crystal  space group  system  theory  result
orthorhombic La₂Ni₂GeP  Amm2, no. 38  -  PBEsol+DMFT  maximum PM-phase persistent d-shell moment 0.082 Bohr magnetons; maximum instantaneous local moment of a d shell 1.009 Bohr magnetons; effective mass enhancement 1.205
rhombohedral Co₂AgAl₂  R3m, no. 160  -  PBEsol+DMFT  maximum PM-phase persistent d-shell moment 0.707 Bohr magnetons; maximum instantaneous local moment of a d shell 1.550 Bohr magnetons
tetragonal Ru₂Pt₂NiAl₅  P4/mmm, no. 123  (1 1 0) surface, 4.3 Å film  PBEsol+DMFT  maximum PM-phase persistent d-shell moment 0.192 Bohr magnetons; maximum instantaneous local moment of a d shell 1.440 Bohr magnetons; effective mass enhancement 1.190
trigonal MnCu₃Al₆  P3m1, no. 156  -  PBEsol+DMFT  maximum PM-phase persistent d-shell moment 1.411 Bohr magnetons; maximum instantaneous local moment of a d shell 2.275 Bohr magnetons; effective mass enhancement 2.418
Ti2Co8CuNi  P-4m2  -  PBEsol+DMFT  maximum PM-phase persistent d-shell moment 0.509 Bohr magnetons; maximum instantaneous local moment of a d shell 1.618 Bohr magnetons; effective mass enhancement 1.869
Ti6C2N  P42/mnm  -  PBEsol+DMFT  maximum PM-phase persistent d-shell moment 0.103 Bohr magnetons; maximum instantaneous local moment of a d shell 1.573 Bohr magnetons; effective mass enhancement 1.183
monoclinic FeZrBr₆  C2/m, no. 12  -  PBEsol+DMFT  maximum PM-phase persistent d-shell moment 3.910 Bohr magnetons; maximum instantaneous local moment of a d shell 3.946 Bohr magnetons
Co (cobalt metal)  -  (0001) slab, about 10 Å thick, with Ir for the outermost Co  PBEsol+DMFT  maximum PM-phase persistent d-shell moment 0.671 Bohr magnetons; maximum instantaneous local moment of a d shell 1.613 Bohr magnetons; effective mass enhancement 1.821
Ca2MnNi3As4  C222  P substituting for As (site 1 of 3), 1 in 12  PBEsol+DMFT  maximum PM-phase persistent d-shell moment 3.173 Bohr magnetons; maximum instantaneous local moment of a d shell 3.400 Bohr magnetons
tetragonal Cu₂STe  I-42d, no. 122  (1 1 0) surface, 3.9 Å film  PBEsol+DMFT  maximum PM-phase persistent d-shell moment 0.031 Bohr magnetons; maximum instantaneous local moment of a d shell 0.417 Bohr magnetons; effective mass enhancement 1.007
hexagonal Mn₃Ru₃ZnP₄  P-6m2, no. 187  boron substituting for phosphorus (9-fold site), 1 in 12  PBEsol+DMFT  maximum PM-phase persistent d-shell moment 2.634 Bohr magnetons; maximum instantaneous local moment of a d shell 3.038 Bohr magnetons
tetragonal LaCrFeP₂  I-4m2, no. 119  vanadium substituting for chromium, 1 in 5  PBEsol+DMFT  maximum PM-phase persistent d-shell moment 1.275 Bohr magnetons; maximum instantaneous local moment of a d shell 2.294 Bohr magnetons
orthorhombic MgCoCrS₄  Imma, no. 74  neutral chromium-on-cobalt antisite defect, 28-atom cell  PBEsol+DMFT  maximum PM-phase persistent d-shell moment 3.077 Bohr magnetons; maximum instantaneous local moment of a d shell 3.290 Bohr magnetons
FeCo2  C2/m  (001) surface, 4.0 Å film  PBEsol+DMFT  maximum PM-phase persistent d-shell moment 2.571 Bohr magnetons; maximum instantaneous local moment of a d shell 2.783 Bohr magnetons
orthorhombic Cr₂C (dichromium carbide)  Fddd, no. 70  -  PBEsol+DMFT  maximum PM-phase persistent d-shell moment 0.197 Bohr magnetons; maximum instantaneous local moment of a d shell 1.893 Bohr magnetons; effective mass enhancement 1.248
Mn3GeC  Pm-3m  Zn substituting for Ge, 1 in 7  PBEsol+DMFT  maximum PM-phase persistent d-shell moment 1.111 Bohr magnetons; maximum instantaneous local moment of a d shell 2.188 Bohr magnetons
tetragonal HfNi₇As₂  I4/mmm, no. 139  (1 0 0) surface, 3.7 Å film  PBEsol+DMFT  maximum PM-phase persistent d-shell moment 0.099 Bohr magnetons; maximum instantaneous local moment of a d shell 1.020 Bohr magnetons; effective mass enhancement 1.371
Ni7As2Te  I4/mmm  Zn substituting for Ni (12-fold site), 14.3% Zn  PBEsol+DMFT  maximum PM-phase persistent d-shell moment 0.087 Bohr magnetons; maximum instantaneous local moment of a d shell 0.994 Bohr magnetons
orthorhombic WMo₂VTe₈  Pmm2, no. 25  phosphorus substituting for tellurium (site 3 of 4), 1 in 16  PBEsol+DMFT  maximum PM-phase persistent d-shell moment 0.666 Bohr magnetons; maximum instantaneous local moment of a d shell 2.006 Bohr magnetons
tetragonal BaCrNiAs₂  I-4m2, no. 119  neutral chromium vacancy, 25-atom cell  PBEsol+DMFT  maximum PM-phase persistent d-shell moment 1.129 Bohr magnetons; maximum instantaneous local moment of a d shell 2.364 Bohr magnetons
trigonal FeCo₂Ni  P3m1, no. 156  zinc substituting for cobalt (site 2 of 6), 16.7% Zn  PBEsol+DMFT  maximum PM-phase persistent d-shell moment 1.576 Bohr magnetons; maximum instantaneous local moment of a d shell 2.280 Bohr magnetons
trigonal Co₃Ni₂Cu₅  P3m1, no. 156  -  PBEsol+DMFT  maximum PM-phase persistent d-shell moment 0.944 Bohr magnetons; maximum instantaneous local moment of a d shell 1.650 Bohr magnetons
Sr2TaNbN2O4  I4  -  PBEsol+DMFT  maximum PM-phase persistent d-shell moment 0.045 Bohr magnetons; maximum instantaneous local moment of a d shell 1.457 Bohr magnetons
cubic MnRh₂Ga  Fm-3m, no. 225  -  PBEsol+DMFT  maximum PM-phase persistent d-shell moment 3.895 Bohr magnetons; maximum instantaneous local moment of a d shell 4.013 Bohr magnetons
rhombohedral CuFeSb  R3m, no. 160  manganese substituting for copper (8-fold site), 1 in 8  PBEsol+DMFT  maximum PM-phase persistent d-shell moment 3.102 Bohr magnetons; maximum instantaneous local moment of a d shell 3.331 Bohr magnetons
cubic MnCo₂Al  Fm-3m, no. 225  -  PBEsol+DMFT  maximum PM-phase persistent d-shell moment 3.189 Bohr magnetons; maximum instantaneous local moment of a d shell 3.423 Bohr magnetons
orthorhombic TaRhZn₂  Cmm2, no. 35  -  PBEsol+DMFT  maximum PM-phase persistent d-shell moment 0.000 Bohr magnetons; maximum instantaneous local moment of a d shell 1.165 Bohr magnetons; effective mass enhancement 1.022
triclinic Ta₂MnSe₄  P-1, no. 2  -  PBEsol+DMFT  maximum PM-phase persistent d-shell moment 4.061 Bohr magnetons; maximum instantaneous local moment of a d shell 4.139 Bohr magnetons
Co2PdAl3  P4/mmm  (110) surface, 4.0 Å film  PBEsol+DMFT  maximum PM-phase persistent d-shell moment 0.676 Bohr magnetons; maximum instantaneous local moment of a d shell 1.469 Bohr magnetons; effective mass enhancement 2.187
monoclinic V₂MoTe₆  C2/m, no. 12  two-dimensional (2D) nanosheet, 1 layer  PBEsol+DMFT  maximum PM-phase persistent d-shell moment 0.277 Bohr magnetons; maximum instantaneous local moment of a d shell 1.924 Bohr magnetons; effective mass enhancement 1.256
Fe3CoAl4  P4/mmm  In substituting for Al (next to 4 Co and 4 Fe), 1 in 16  PBEsol+DMFT  maximum PM-phase persistent d-shell moment 0.597 Bohr magnetons; maximum instantaneous local moment of a d shell 1.740 Bohr magnetons
tetragonal CrNi₁₄Cu  P4/mmm, no. 123  neutral nickel vacancy (site 1 of 5), 32-atom cell  PBEsol+DMFT  maximum PM-phase persistent d-shell moment 2.705 Bohr magnetons; maximum instantaneous local moment of a d shell 3.225 Bohr magnetons